First-principles data

We ran r2SCAN + one-dimensional multiphonon theory with HSE06 coupling on the S-N pair (S_Si–N_i) in silicon-I (net spin 0 μB at charge +1 and 1 μB at charge 0) (remark: depends on the cell's size; from an extrapolated curve; near or past the s-wave limit, so it only shows fast capture; such values missed their lab check badly, and real capture can be far faster) and found that its direct multiphonon electron capture cross-section at 300 K, charge state +1 is 1.5e-13 cm².
We ran HISS + one-dimensional multiphonon theory with HSE06 coupling on interstitial Mo in monoclinic HfO2 (P21/c) (net spin 1 μB at charge +1 and 0 μB at charge 0) (remark: the spin is unsure; other routes probably dominate; such values missed their lab check badly, and real capture can be far faster) and found that its direct multiphonon electron capture cross-section at 300 K, charge state +1 is 2.1e-15 cm².
We ran HSE06 + one-dimensional multiphonon theory on a Pd-for-Si substitution (PdSi) in 4H-silicon carbide (on the hexagonal site of Si, net spin 3 μB at charge -1 and 2 μB at charge -2) (remark: from an extrapolated curve; such values missed their lab check badly, and real capture can be far faster) and found that its direct multiphonon electron capture cross-section at 300 K, charge state -1 is 9.8e-18 cm², its direct multiphonon electron capture cross-section at 150 K, charge state -1 is 2.4e-18 cm², its direct multiphonon electron capture cross-section at 450 K, charge state -1 is 2.1e-17 cm², its Cn (300 K, direct multiphonon capture, defect charge q = -1 before capture) is 1.9e-10 cm³/s and its Eσ for electron capture near 300 K, initial charge state q = -1 is 0.05 eV.
When a Mg-for-Hf substitution (MgHf) in monoclinic HZO (No. 7) (net spin 1 μB at charge -1 and 0 μB at charge -2) is calculated with DD-r2SCAN + one-dimensional multiphonon theory with HSE06 coupling (remark: one charge is never the lowest (negative U); the host also self-traps holes; from an extrapolated curve; near or past the s-wave limit, so it only shows fast capture; such values missed their lab check badly, and real capture can be far faster), the hole-capture cross section of the -2 charge state at 300 K, direct multiphonon process is 7.4e-13 cm².